First-principles data

Q: What does RPBE//rev-vdW-DF2 give for the PtCl2(CO)2/SiHCl3 process 2 PtCl2(CO)2 (gas) + 8 SiHCl3 (gas) -> Pt2Si (solid) + 7 SiCl4 (gas) + 4 CO (gas) + 4 H2 (gas) (remark: this method missed its lab check, putting depositions too far uphill)?
A: The electronic reaction energy ΔEr is -1.77 eV, the ΔG at 200 °C with each gas at 1 bar is -4.41 eV, the ΔG at 300 °C with each gas at 1 bar is -4.89 eV and the ΔG at 400 °C with each gas at 1 bar is -5.36 eV.

Q: What does optB88-vdW//rev-vdW-DF2 give for WF4_ads on tungsten (110) (remark: the same calculation in rev-vdW-DF2 missed its lab check on binding energies)?
A: The G_ads (harmonic), 10 Pa, 200 °C is -2.95 eV, the G_ads (harmonic), 10 Pa, 300 °C is -2.68 eV and the G_ads (harmonic), 10 Pa, 400 °C is -2.41 eV.

Q: What does r²SCAN+rVV10 give for the reaction OH* + AcOH → OAc* + H2O (AcOH = acetic acid) on Mo native oxide, modeled as a-MoO3 with 4.1 OH/nm² (in-plane cell area 1.46 nm²) (remark: one patch of a glass that a learned potential made)?
A: The Mo–O bond length of the newly formed bond in the product is 2.06 angstrom.

Task: estimate the HSE06 on r²SCAN geometries result for an O atom (bonded to 2 In and 2 Zn; 3.27 Å from the defect) at an O vacancy holding one H (charge -1; as H on metal; the missing O was bonded to 1 In and 3 Zn; nearest metals In at 1.4 Å, Zn at 1.8 Å, Zn at 2.1 Å, Zn at 2.7 Å and Zn at 3.3 Å) in amorphous ternary oxide containing indium and zinc in a mole ratio of 1 to 3 (remark: such values missed their lab check; a learned potential made the glass; it may ionize in a larger cell; metals trap two of the electrons, and in HSE06 such forms are almost never as stable as charge +1).
Answer: oxygen-17 quadrupolar coupling C_Q 2.79 MHz

Q: What does hybrid DFT (HSE06) give for Bi_{Ti} in anatase titanium dioxide (space group I4_1/amd, #141) (ground-state structure at each charge state q) (remark: not checked against measurements)?
A: The (+1/-1) transition level above the valence band is 2.69 eV, the linear pressure coefficient of ε(+1/-1) − E_VBM is 27 meV/GPa and the pressure coefficient of the (+1/-1) transition level relative to the conduction band, as depth below the CBM is -28 meV/GPa.

Task: estimate the HSE06-D3(BJ)//r²SCAN+rVV10 result for the reaction Mo(cht)(CO)3 → Mo(cht)(CO)2* + CO (Mo(cht)(CO)3 = tricarbonyl(cycloheptatriene)molybdenum) on amorphous Ta2O5 with 4.7 OH per nm² (1.27 nm² cell) (remark: r2SCAN+rVV10 missed its lab check on barriers; one patch of a glass that a learned potential made; other bonds change too; the slab has a lower form).
Answer: barrier height measured from the adsorbed state 1.80 eV and transition-state level, with the zero of energy at the separated reactants 0.18 eV

Task: estimate the DFT (r2SCAN) result for pristine Si-terminated (100) surface of CsCl-type RuSi (1×1 surface unit cell).
Answer: percentage change in the first interlayer spacing on relaxation 5.4 %

Task: estimate the DD-PBE0 on HSE06 geometries result for the (N_{O} + Al_{Ga}) complex in IGZO (space group P2/m, #10) (Ga and Zn ordered in rows, charge +2, spin 1/2, on the O site with 2 Ga and 2 Zn at a mean 1.99 Å, about Cs symmetry, nucleus: In with 6 O at 2.13 to 2.23 Å, 3.02 Å from the atom with the most spin) (remark: the isotropic part lacks core polarization).
Answer: isotropic hyperfine coupling constant a_iso for ¹¹⁵In -25.2 MHz and b(¹¹⁵In) (A∥ = a + 2b) -0.72 MHz

Q: What does LAK on r²SCAN geometries give for a Ga atom (neighbours O at 1.87, 1.88 and 1.88 Å; H at 1.66 Å; nearest metal Zn at 2.90 Å; 1.66 Å from the defect) at an O vacancy holding one H (charge 0; as H on metal; the missing O was bonded to 2 Ga and 1 Zn; nearest metals Ga at 1.7 Å, Ga at 2.1 Å, Zn at 2.2 Å, Ga at 3.1 Å and Ga at 3.3 Å) in amorphous Ga-Zn oxide (Ga:Zn = 2:1) (remark: a learned potential made the glass; it may ionize in a larger cell; this form is never the stable one in HSE06)?
A: The local s spin magnetization inside the PAW sphere is -0.003 electrons, the np↑ − np↓ within the atomic PAW sphere is -0.002 electrons and the atomic d spin population ρd within the PAW radius is 0.004 electrons.

Task: estimate the r²SCAN+rVV10 result for H interstitial inside the layer of free-standing monolayer 2H-WSe2 (remark: not checked against measurements).
Answer: zero-charge defect formation energy, H2 gas reservoir 1.38 eV

Q: What does harmonic transition-state theory on r²SCAN+rVV10//rev-vdW-DF2 give for Ti(NH3)F3* → TiF3* + NH3* on N/Ti-terminated TiN(100) (remark: the same calculation in rev-vdW-DF2 missed its lab check on barriers)?
A: The log10 kf(200 °C) in s⁻¹ is 3.8, the log10 kf(300 °C) in s⁻¹ is 5.5, the log10 kf(400 °C) in s⁻¹ is 6.8 and the log10 of the reverse rate constant in s⁻¹ at 300 °C, per site at unit coverages is 8.7.

Task: estimate the ωB97X-D3(BJ) result for the gas-phase ligand exchange TiF4 + SiH2I2 → TiF3I + SiH2FI.
Answer: length of the reacting Ti–F bond in the first reactant 1.74 angstrom, Mayer bond order of the reacting Ti-F bond in the first reactant 0.98, Hirshfeld charge q_Ti in reactant 1 0.84 e, d(Si–I) of the reacting bond in the second reactant 2.41 angstrom, Mayer bond order of the reacting Si-I bond in the second reactant 1.18 and net atomic charge of Si in the second reactant from Hirshfeld analysis 0.24 e

Q: What does ωB97M-V//ωB97X-D3(BJ) give for the gas-phase reaction HfCl4 + SiH3OH → Hf(OSiH3)Cl3 + HCl (second reactant: a molecular model of a lone silanol, in its smallest model; surface modeled: silica) (remark: not checked against measurements)?
A: The activation enthalpy at 298 K relative to the separated reactants on the singlet surface is -7.8 kJ/mol.

Q: What does r²SCAN+rVV10 give for polar orthorhombic (Pca21) HfO2 with La on 6.25% of the cation sites and compensating vacancies on 1.56% of the O sites (stress-free, one quasi-random Hf30La2O63 cell)?
A: The effective coordination number of lanthanum is 6.5, the average length of bonds to La is 2.388 angstrom, the effective coordination number of hafnium is 6.6, the average length of bonds to Hf is 2.130 angstrom, the effective coordination number of oxygen is 3.3 and the average length of bonds to O is 2.134 angstrom.

Q: What does hybrid DFT (HSE06) give for near-interfacial V_O in an amorphous HfO2/InGaZn4O7 bilayer, both layers amorphous (z = 6.7 Å into a-InGaZn4O7 (z = 0 at interface 1), bonding neighbors: 2 Ga, 1 Zn) (remark: one site in one model; a metastable level; the glass itself may hold the carrier; this method missed its lab check)?
A: The Et − Ev (+1/0), a-InGaZn4O7 is 1.77 eV, the energy from the +1/0 transition level up to the amorphous InGaZn4O7 CBM is 0.70 eV, the Et − Ev (+1/0), a-HfO2 is 1.46 eV and the energy from the +1/0 transition level up to the amorphous HfO2 CBM is 4.09 eV.

Task: estimate the ωB97M-V//ωB97X-D3(BJ) result for gaseous Zr(NEtMe)3⁻ (singlet, anion of: tris(ethylmethylamido)zirconium) (remark: more diffuse functions might bind the anion more).
Answer: ΔE_elec(triplet − singlet) 0.34 eV

Q: What does DD-PBE0 on HSE06 geometries give for the (Zn_{Si} + B_{Si}) complex in silicon (charge 0, spin 1/2, about Cs symmetry, nucleus: Si with 3 Si at 2.33 to 2.36 Å and 1 Zn at 2.34 Å, 4.02 Å from the atom with the most spin) (remark: the ground state is unsure; probably depends on the cell's size)?
A: The net unpaired spin inside the atomic Voronoi polyhedron is 0.005 electrons.

Task: estimate the hybrid DFT (HSE06) result for Rh_{Ga} in CuAu-ordered GaAlAs2 (ordered alloy).
Answer: distance between Rh and its nearest neighbor As in the -1 charge state 2.44 angstrom, Rh off-site displacement, q = -1 0.02 angstrom, distance between Rh and its nearest neighbor As in the -2 charge state 2.43 angstrom and Rh off-site displacement, q = -2 0.12 angstrom

Q: What does ωB97X-D3(BJ) give for the transition state of the gas-phase abstraction Ir(MeCp)(chd) + H → Ir(cyclo[CH2CHCHCHCHCH])(MeCp) + H2 (doublet path; chd: 1,3-cyclohexadiene)?
A: The r(C–H) for the bond being broken is 1.30 angstrom, the Mayer bond order of the breaking C–H bond is 0.52, the H–H bond-forming distance is 0.98 angstrom and the Mayer bond index of the incipient H–H bond is 0.44.

Task: estimate the hybrid DFT (HSE06) result for P on Al's site in ScAl7N8 (space group Cm) (an ordered alloy, on the 2a site with 4 N neighbours at a mean 1.91 Å, with the pure elements as reservoirs) (remark: not checked against measurements).
Answer: formation energy for EF in the middle of the band gap 2.93 eV, stable charge state q at midgap EF 2 e, defect formation energy of the +2 charge state for EF at the valence band edge -2.44 eV, defect formation energy of the 0 charge state for EF at the valence band edge 5.03 eV, defect formation energy of the -1 charge state for EF at the valence band edge 9.44 eV and defect formation energy of the -2 charge state for EF at the valence band edge 13.86 eV

Task: estimate the DFT (r2SCAN) result for w-AlN:Ga with Ga at 16.7% of cation sites (zero pressure, single Al40Ga8N48 SQS realization, uniform (no nucleation or domain walls) switching through the layered hexagonal structure).
Answer: c-axis spontaneous polarization, half the polarization change on switching 135.1 μC cm⁻²

Q: What does r²SCAN-D4//ωB97X-D3(BJ) give for the gas-phase ion-pair formation e⁻ + Hf(NH2)2(NMe2)2 → Hf(NH2)(NMe2)2⁺ + NH2⁻ + e⁻ (remark: not checked against measurements)?
A: The 0 K thermochemical limit for the reaction is 9.29 eV.

Q: What does scalar-relativistic r²SCAN give for the magnesium–rubidium neutral-atom pair in isolation (state: lowest found, ratio: interaction energy / unscreened nuclear repulsion energy) (remark: not checked against measurements)?
A: The screening function φ(1.1 Å) is 0.0116, the screening function φ(1.2 Å) is 0.00906, the screening function φ(1.3 Å) is 0.00703, the screening function φ(1.4 Å) is 0.00544, the screening function φ(1.5 Å) is 0.00422 and the screening function φ(1.6 Å) is 0.00331.

Task: estimate the DFT (r2SCAN) result for Y/Nb co-substituted Pca2₁ HfO2 (Y on 6.25% of cation sites, Nb on 6.25% of cation sites) (zero stress, single Hf28Y2Nb2O64 SQS, homogeneous polarization switching via Pbcm, O ions crossing the cation planes) (remark: not checked against measurements).
Answer: polarisation switching barrier 169.0 meV per formula unit, energy of the switched state relative to the initial state, with the dopant sites unchanged 1.3 meV per formula unit and c-axis spontaneous polarization, half the polarization change on switching 69.2 μC cm⁻²

Q: What does r²SCAN with semicore states give for an O atom (bonded to 2 In, 1 Ga and 1 Zn at 1.87 to 2.40 Å) in amorphous 1:3:2 indium-gallium-zinc oxide (quenched sample no. 3, free of defects) (remark: such values missed their lab check; a learned potential made the glass)?
A: The oxygen-17 quadrupolar coupling C_Q is -2.27 MHz.

Task: estimate the PBE0-D3(BJ)//ωB97X-D3(BJ) result for the gas-phase dissociation RuMeF3 → RuF3 + CH3 (remark: not checked against measurements; a ground state's spin is unsure).
Answer: BDE(0 K) 2.04 eV

Q: What does r²SCAN ΔSCF on r²SCAN+rVV10 geometries give for a surface O atom (bonded to H and 2 Al, and to C of the adsorbate; donating 2 H bonds to O; 0.1 Å above the adsorbate-free surface's top heavy atom) beside intact adsorbed CF2 on hydroxyl-covered (0001) face of alpha-Al2O3 bearing 15.3 bridged OH groups per square nanometre (adsorbed at an areal density of 0.73/nm²) (remark: its lab check passed, but had no case like this)?
A: The O 1s core ionization energy (relative to the vacuum level of the surface with no adsorbate, calibrated using one experimental peak) is 537.17 eV, the O 1s binding energy shift relative to the substrate peak is 2.93 eV, the initial-state contribution to the O 1s core-level shift relative to the substrate peak is 2.61 eV and the final-state relaxation term in BE(O 1s) − BE(substrate O 1s) is 0.32 eV.

Task: estimate the PBE0-D3(BJ) result for the gas-phase reaction ZrCp2Cl2 + H2O → ZrCpCl2(OH) + CpH (remark: not checked against measurements; the barrier from the reactants' complex may be much higher).
Answer: enthalpy of activation at 298 K (one step, relative to separated reactants) 85.1 kJ/mol and entropy of activation at 298 K and 1 bar (elementary step, from separated reactants) -144 J/(mol K)

Task: estimate the ωB97M(2)//PBE0-D3(BJ) result for the gas-phase reaction CoCp(CO)(NMe3) → CoCp(CO) + NMe3 (remark: this method missed its lab check; a ground state's spin is unsure).
Answer: enthalpy of bond dissociation at 298 K 63.8 kJ/mol

Task: estimate the RPBE//rev-vdW-DF2 result for surface-bound WOCl4 on silicon-terminated tetragonal WSi2(112) (remark: the same calculation in rev-vdW-DF2 missed its lab check on binding energies; some starts fell apart, so it may be short-lived).
Answer: G_ads (harmonic), 10 Pa, 200 °C 0.54 eV, G_ads (harmonic), 10 Pa, 300 °C 0.82 eV and G_ads (harmonic), 10 Pa, 400 °C 1.09 eV

Task: estimate the harmonic transition-state theory on r²SCAN+rVV10//rev-vdW-DF2 result for AlH2F* dissociation to AlHF* + H* on the NiAl(110) surface exposing both Al and Ni (remark: the same calculation in rev-vdW-DF2 missed its lab check on barriers).
Answer: log10 kf(200 °C) in s⁻¹ 12.7, log10 kf(300 °C) in s⁻¹ 12.8, log10 kf(400 °C) in s⁻¹ 12.9, log10 of the reverse rate constant in s⁻¹ at 300 °C, per site at unit coverages 10.0 and log10 of the reactive sticking coefficient at 300 °C 0.0

Q: What does PBE0-D3(BJ)//ωB97X-D3(BJ) give for the gas-phase dissociative electron attachment e⁻ + 4-MeC6H4NH2 → C7H7⁻ (SMILES Cc1cc[c]cc1) + NH2 (parent molecule: 4-methylaniline) (remark: not checked against measurements)?
A: The 0 K thermochemical limit for the reaction is 3.53 eV.